Calculated properties

Task: estimate the RPBE result for a (111)-oriented La₂IrSi₃ surface (Fmmm).
Answer: OH adsorption energy (RPBE) -1.11 eV

Task: estimate the RPBE result for a (112̄2)-oriented ScHf₂Ti₆N₉ surface (P3̄1m) (slab: large).
Answer: OH adsorption energy (RPBE) -1.52 eV

Q: What does RPBE give for a (101̄4)-oriented Ti₂ON surface (R3̄m)?
A: The OH adsorption energy (RPBE) is -1.29 eV.

Q: What does RPBE give for a (001)-oriented AcPd₄Au surface (Cmmm)?
A: The OH adsorption energy (RPBE) is -0.46 eV.

Q: What does RPBE give for a (114)-oriented YPd₂In surface (I4/mmm) (slab: large)?
A: The OH adsorption energy (RPBE) is -1.20 eV.

Q: What does RPBE give for a (111)-oriented HfZnGa₂ surface (P4/mmm) (slab: large)?
A: The OH adsorption energy (RPBE) is -1.00 eV.

Task: estimate the RPBE result for a (111)-oriented pyrochlore Tl₂Rh₂O₇ surface (slab: large).
Answer: OH adsorption energy (RPBE) 0.91 eV, OOH adsorption energy (RPBE) 3.73 eV and difference in adsorption energies ΔΔE_ads(OH − OOH) at the RPBE level -2.82 eV

Task: estimate the RPBE result for a (010)-oriented Cu₂AuTe₃ surface (Cmcm) (slab: large).
Answer: OH adsorption energy (RPBE) 1.30 eV, OOH adsorption energy (RPBE) 4.51 eV and difference in adsorption energies ΔΔE_ads(OH − OOH) at the RPBE level -3.21 eV